## Be3BaO4 in P-62c, No. 190
r²SCAN results
remark: doubtful: it includes the strain energy of another functional's geometry
formation energy: -2.96 eV/atom

## Ga2NiTa in I4/mmm, No. 139
PBE results
remark: doubtful: it includes the strain energy of another functional's geometry
formation energy: 0.03 eV/atom

## Ti5CN4 in R-3m
PBEsol results
remark: doubtful: it includes the strain energy of another functional's geometry
formation energy: -1.97 eV/atom

## Co2Ge (dicobalt germanide) in Pnma, No. 62
PBEsol results
remark: doubtful: it includes the strain energy of another functional's geometry
formation energy: -0.20 eV/atom

## SnMgO2 in P4mm, No. 99
rev-vdW-DF2 results
formation energy: -1.93 eV/atom

## L12 ZnPt3 in Pm-3m, No. 221
r²SCAN results
formation energy: -0.36 eV/atom

## Co5AuSn2 in Amm2
revTPSS results
remark: doubtful: it includes the strain energy of another functional's geometry
formation energy: 0.07 eV/atom

## Al5CuPt in Cm, No. 8
r²SCAN results
formation energy: -0.35 eV/atom